Simulation summary

formula	symmetry	functional	remark	calculated onset above band gap [eV]	onset of direct absorption at 10 per μm [eV]	direct absorption at 589 nm [per μm]	efficiency of an ideal solar cell 0.5 μm thick by direct absorption [%]
RbCuThTe3	#63	r2SCAN+rVV10 shifted to the HSE06 gap	-	0.47	2.77	0.67	17.2
RbSc2InS4	#187	r2SCAN shifted to the HSE06 gap	-	1.07	3.01	0.00	3.6
BaAg2SiSe4	#23	r2SCAN+rVV10 shifted to the HSE06 gap	-	1.36	3.18	0.27	7.9
Ca5GaBr5	#12	r2SCAN+rVV10 shifted to the HSE06 gap	-	0.12	1.41	29	29.4
Ba2MnTaO6	#15	r2SCAN+U shifted to the HSE06 gap	-	0.10	3.10	0.00	7.6
FrPrSe4	#125	r2SCAN+rVV10 shifted to the HSE06 gap	4f levels left out	0.91	2.75	0.00	8.8
Na2BaCeCl8	#10	r2SCAN+rVV10 shifted to the HSE06 gap	-	0.44	2.35	3.0	18.3
AgSbS	#62	r2SCAN+rVV10 shifted to the HSE06 gap	-	0.32	1.71	17	20.5
K2Sc2PaSe6	C2/m	r2SCAN+rVV10 shifted to the HSE06 gap	-	0.02	4.04	6.8	20.8
CaEuH2Cl2	#99	r2SCAN shifted to the HSE06 gap	-	0.10	3.41	0.00	9.0
CsEuBi	#129	r2SCAN+rVV10 shifted to the HSE06 gap	-	0.16	1.67	5.5	28.0
Y2OTe2	#12	r2SCAN+rVV10 shifted to the HSE06 gap	-	0.23	1.40	13	21.7
Ag3PO4	#15	r2SCAN shifted to the HSE06 gap	-	0.99	3.58	0.00	6.2
CmSeCl	Pnma	r2SCAN shifted to the HSE06 gap	-	0.51	2.97	0.00	7.3
TlBi2PuO8	#12	r2SCAN shifted to the HSE06 gap	-	0.08	1.52	12	31.1
TlPrP2Se6	P21/c	r2SCAN+rVV10 shifted to the HSE06 gap	4f levels left out	0.21	3.02	0.00	8.1